According to r2SCAN+rVV10, an unsupported (110) nanosheet comprising 8 cationic layers of orthorhombic Pca21-HfO2 (uncapped clean surfaces, c-axis polar) (remark: not checked against measurements) has an interlayer spacing between cation layers 1 and 2 (numbered from the surface, averaged over both faces) of 1.296 Å, an interlayer spacing between cation layers 2 and 3 (numbered from the surface, averaged over both faces) of 2.208 Å, an interlayer spacing between cation layers 3 and 4 (numbered from the surface, averaged over both faces) of 1.482 Å and an interlayer spacing between cation layers 4 and 5 (numbered from the surface, averaged over both faces) of 2.115 Å. According to optB88-vdW//rev-vdW-DF2, the reaction Ru(PhEt)* + O* → Ru(cyclo[C(CHCH3)CHCHCHCHCH])* + OH* on Ru(10-11) (PhEt: ethylbenzene) (remark: this method puts whole depositions too far uphill) has a ΔrE for separately adsorbed species of -0.07 eV. At the rev-vdW-DF2 level, the reaction SiH4* + F* → SiH3* + HF* on Si-terminated hexagonal MoSi2(10-11) (remark: not checked against measurements) shows a ΔrE for separately adsorbed species of 0.43 eV. According to HSE06 on r2SCAN geometries, a Zn atom (bonded to 4 O; to 5 O without the defect; 2.39 Å from the defect) at an O vacancy (charge 0; the missing O was bonded to 1 In and 2 Zn; nearest metals In at 1.2 Å, Zn at 2.3 Å, Zn at 2.4 Å, In at 3.0 Å and Zn at 3.1 Å) in amorphous indium gallium zinc oxide with an atomic ratio of In:Ga:Zn = 2:1:3 (remark: such values missed their lab check; a learned potential made the glass; includes a lasting rearrangement of the glass) has a nuclear quadrupole coupling constant C_Q of ⁶⁷Zn of 49.9 MHz. At the optB88-vdW//r2SCAN+rVV10 level, the reaction [C4H9S]* + WCl5 → Cl* + [C4H9S]WCl4 at a full inhibitor layer of butanethiol (bound by BuSH → C4H9S* + ½ H2; 5.6 per nm²), less one molecule per cell, on bare TiN(100) surface (slab cell with a surface area of 1.78 nm²) (remark: not checked against measurements; in the adsorbed product the ligand only bridges to the surface; other bonds change too; the reference layer relaxed to a lower form) shows a final-state energy with products adsorbed, relative to reactants at infinite separation of -0.95 eV. At the PBEsol (partly with r2SCAN force constants) + T-matrix and Boltzmann transport level, the point defect C_O in sapphire (Al2O3) (defects of charge -2 at 1 × 10²⁰ cm⁻³, no scattering by free electrons or holes) (remark: the same calculation in r2SCAN missed its lab check on dopants that give free carriers; the defect's scattering is probably a little low; the change in the bonds probably reaches beyond the atoms calculated) shows a mean phonon-defect scattering rate at 2 THz (force-constant perturbation only) of 0.46 ns⁻¹, a mean phonon-defect scattering rate at 3 THz (force-constant perturbation only) of 2.4 ns⁻¹, a mean phonon-defect scattering rate at 4 THz (force-constant perturbation only) of 8.6 ns⁻¹, a mean phonon-defect scattering rate at 6 THz (force-constant perturbation only) of 120 ns⁻¹, a mean phonon-defect scattering rate at 8 THz (force-constant perturbation only) of 150 ns⁻¹ and a mean phonon-defect scattering rate at 12 THz (force-constant perturbation only) of 170 ns⁻¹. At the transition-state theory on HSE06-D3(BJ)//r2SCAN+rVV10 level, the reaction Ru(PhEt)(Et-chd) → Ru(PhEt)* + Et-chd (Ru(PhEt)(Et-chd) = (1-ethyl-1,4-cyclohexadiene)(ethylbenzene)ruthenium) on amorphous TiO2 with 4.1 OH/nm² (1.46 nm² supercell, gas pressure 10 Pa) (remark: r2SCAN+rVV10 missed its lab check on sticking probabilities; a higher saddle may lie on the way; a lower path may exist; an upper limit; crowded by its periodic images; its electronic state is in doubt; may be too low, as electrons probably enter the slab's coarsely sampled conduction band; one patch of a glass that a learned potential made) shows a log10 of the site-normalized net reaction rate in s⁻¹ at 150 °C, with competing channels neglected of -5.5, a log10 of the site-normalized net reaction rate in s⁻¹ at 250 °C, with competing channels neglected of -2.1, a log10 of the site-normalized net reaction rate in s⁻¹ at 350 °C, with competing channels neglected of -1.5 and a log10 of the site-normalized net reaction rate in s⁻¹ at 450 °C, with competing channels neglected of -1.5. At the r²SCAN level, Cl-doped β-Ga2O3 (C2/m, 1.11% of O sites substituted, 6.3×10²⁰ cm⁻³) (periodic array of neutral dopants, site beside 3 Ga (1 of them tetrahedral), at the undoped r2SCAN lattice, no spin-orbit coupling) (remark: the same calculation in HSE06 missed its lab check) shows a BM shift (undoped host, RBA, same electron density n) of 0.845 eV, a Drude effective mass of the dopant-free host with as many conduction electrons, modelled with rigid bands of 0.390 m0 and an unscreened plasma energy Ep for an equal density of conduction electrons in the frozen band structure of the undoped crystal of 1.50 eV.